Simulation summary

zinc blende Ge<sub>0.5</sub>Si<sub>0.5</sub> (F-43m), interstitial Au (Au<sub>i</sub>), ordered model, charge +1 / HSE06 hybrid DFT (remark: rough, as an atom is too loosely held to be harmonic) / on-site spring constant k<sub>min</sub> of gold in the most compliant direction: 1.3 eV/Å² / on-site force constant of Au along the intermediate principal axis: 10.6 eV/Å² / on-site spring constant k<sub>max</sub> of gold in the direction of greatest stiffness: 10.6 eV/Å²